Calculated properties

Compound & Symmetry & Functional & Result \\
\hline
Nb₈O₃(PO₄)(P₂O₇)₇ & P1 & DFT (r2SCAN) & Nb 4d electron count per atom (filled states) 2.6; occupied Nb 4d band center relative to the valence band maximum -6.52 eV; P 3p electron count per atom (filled states) 1.0; occupied P 3p band center relative to the valence band maximum -8.34 eV; O 2p electron count per atom (filled states) 4.8; occupied O 2p band center relative to the valence band maximum -6.01 eV \\
La₃Pd₂In₃ & P6̄2m & DFT (r2SCAN) & width of the hyperbolic region 0.00 eV; mean imaginary dielectric constant ε₂ due to interband transitions at wavelengths of 800 to 2500 nm 38 \\
MnFeIr₆ & P4/mmm & DFT (r2SCAN) & ΔHf -0.16 eV atom⁻¹ \\
Y₂ScZr & Amm2 & DFT (r2SCAN) & Y 4d projected DOS at the Fermi level (states/eV per Y atom) 0.83; Sc 3d projected DOS at the Fermi level (states/eV per Sc atom) 0.85; Zr 4d projected DOS at the Fermi level (states/eV per Zr atom) 1.08 \\